{"compound": "AlKO2", "space_group": "P63/mmc", "method": "GGA-PBEsol", "electron effective mass [electron masses]": 0.44}
{"compound": "SrSbO2Cl", "space_group": "P21/m", "method": "GGA-PBEsol", "electron effective mass [electron masses]": 0.88}
{"compound": "ordered Ba0.5Sr0.5O2", "space_group": "P-1", "system": "2/2 SL", "method": "AM05", "electron effective mass [electron masses]": 0.83}
{"compound": "ordered ZnTe0.25S0.25Se0.5", "space_group": "I-4", "system": "1/1 SL", "method": "r²SCAN", "electron effective mass [electron masses]": 0.14}
{"compound": "ordered Mg0.5Cd0.5S", "space_group": "I-42d", "method": "PBEsol+D3", "electron effective mass [electron masses]": 0.20}
{"compound": "In2BrCl", "space_group": "Pmmn", "system": "2 + 2 superlattice", "method": "r²SCAN", "remark": "doubtful", "electron effective mass [electron masses]": 0.27}
{"compound": "ordered SrSi0.5Ge0.5O3", "space_group": "P4/mmm", "system": "1/1 SL", "method": "r²SCAN", "electron effective mass [electron masses]": 0.26}
{"compound": "Li2SrO2", "space_group": "I41/amd", "method": "vdW-DF2", "electron effective mass [electron masses]": 0.44}
{"compound": "GaAlMgSe4", "space_group": "P2", "system": "2/2 SL", "method": "r²SCAN", "electron effective mass [electron masses]": 0.21}
{"compound": "B2AsP", "space_group": "P-4m2", "system": "3 + 3 superlattice", "method": "r²SCAN", "electron effective mass [electron masses]": 0.33}
{"compound": "ordered In0.5Ga0.5P0.5As0.25Sb0.25", "space_group": "C2", "system": "3/3 SL", "method": "TASK", "electron effective mass [electron masses]": 0.09}
{"compound": "WMoAsPBr2", "space_group": "P3m1", "system": "1 + 1 superlattice", "method": "mTASK", "electron effective mass [electron masses]": 0.64}
{"compound": "ZnGePSb", "space_group": "Cc", "method": "GLLB-SC", "electron effective mass [electron masses]": 0.05}
{"compound": "ordered RbIn0.5Ga0.5AsH", "space_group": "P3m1", "system": "1/1 SL", "method": "r²SCAN", "electron effective mass [electron masses]": 0.09}
{"compound": "2H-GaP", "method": "r²SCAN+rVV10", "remark": "doubtful", "electron effective mass [electron masses]": 0.32, "expt.": "GaP (F-43m): electron mass 0.25 m_e (n-type, cyclotron mass, B along [100], pulsed-field cyclotron resonance)"}
{"compound": "ordered Sn0.5Ge0.5S0.25Se0.75", "space_group": "Pm", "system": "2/2 SL", "method": "DFT-LDA", "electron effective mass [electron masses]": 0.35}
{"compound": "ordered Cs0.5Rb0.5CN", "space_group": "Pc", "system": "2/2 SL", "method": "r²SCAN", "electron effective mass [electron masses]": 0.79}
{"compound": "TlRbF2", "space_group": "Pmmn", "system": "2/2 SL", "method": "rev-vdW-DF2", "remark": "doubtful", "electron effective mass [electron masses]": 0.57}
{"compound": "ordered AgAl0.5Ga0.5O2", "space_group": "R-3m", "system": "1/1 SL", "method": "vdW-DF2", "electron effective mass [electron masses]": 0.41}
{"compound": "AuAgLa2O4", "space_group": "P2", "system": "2/2 SL", "method": "GGA-PBEsol", "electron effective mass [electron masses]": 0.53}
{"compound": "ordered BaZr0.5Ti0.5O3", "space_group": "P4mm", "system": "2/2 SL", "method": "GGA-PBEsol", "electron effective mass [electron masses]": 0.66}
{"compound": "BiMgBaH", "space_group": "P4/nmm", "method": "SOGGA", "electron effective mass [electron masses]": 0.30}
{"compound": "SnZnAsP", "space_group": "I212121", "system": "1/1 SL", "method": "GGA-PBEsol", "electron effective mass [electron masses]": 0.03}
{"compound": "ordered AlSb0.5As0.5", "space_group": "P-421m", "system": "2/2 SL", "method": "r²SCAN", "electron effective mass [electron masses]": 0.26}
{"compound": "SrCsSb", "space_group": "P4/nmm", "method": "GGA-PBEsol", "electron effective mass [electron masses]": 0.21}
{"compound": "chalcopyrite MgSiAs2", "method": "DFT-LDA", "electron effective mass [electron masses]": 0.34}
{"compound": "ordered CsTe0.5Se0.5S2", "space_group": "P1", "method": "GGA-PBEsol", "electron effective mass [electron masses]": 0.88}
{"compound": "LaBr2I", "space_group": "P21/m", "method": "HSE", "electron effective mass [electron masses]": 1.12}
{"compound": "InHS", "space_group": "P-1", "method": "r²SCAN+D3(BJ)", "electron effective mass [electron masses]": 0.33}
{"compound": "ordered LiLuPdSi0.5Ge0.5", "space_group": "P3m1", "system": "3/3 SL", "method": "DFT-LDA", "electron effective mass [electron masses]": 0.34}
{"compound": "LuYH2ClI3", "space_group": "P3m1", "system": "2/2 SL", "method": "MGGAC", "electron effective mass [electron masses]": 2.06}
{"compound": "PbCsAs", "space_group": "R3m", "method": "TASK", "electron effective mass [electron masses]": 0.28}